## bare CoSi2(111), ending in a Si-Co-Si trilayer, surface Co atom (bonded to 7 Si, and to Sn of the adsorbate; 0.3 Å below the adsorbate-free surface's top heavy atom) beside intact adsorbed Sn(NMe2)4, coverage 0.91 per nm²
PBEsol ΔSCF on r2SCAN+rVV10 geometries results
remark: its lab check passed, but had no case like this; partly dissociated, with a bond stretched by over 18%; at best metastable, as a reacted form is lower
Co 2p3/2 chemical shift referenced to the substrate's own Co 2p3/2 line: -0.08 eV

## bare (0001)-oriented cobalt surface, surface Co atom (bonded to 9 Co, and to C of the adsorbate; level with the adsorbate-free surface's top heavy atom; one of 3 alike) beside reacted SiMe3Cl (split into C2H6Si (on Co), CH3 (on Co) and Cl (on Co)), surface coverage 1.19 nm⁻²
r2SCAN ΔSCF on r2SCAN+rVV10 geometries results
remark: its lab check passed, but had no case like this; other products may be lower; about the mean of a spin-split line
Co 2p3/2 chemical shift referenced to the substrate's own Co 2p3/2 line: -0.05 eV
initial-state Co 2p3/2 chemical shift referenced to the substrate signal: -0.09 eV
Co 2p3/2 core-level shift from the substrate line (final-state part only): 0.04 eV